fluorinated α-Al2O3(1-102) (8.2 nm⁻² terminal F, 8.2 nm⁻² bridging F) with adsorbed PH3, not dissociated, surface concentration 0.82E14 cm-2 | ωB97M-V//r²SCAN+rVV10 (remark: not checked against measurements; the surface is metastable, as it has a lower form; a bond of the surface opens) | adsorption energy (negative if bound) -0.61 eV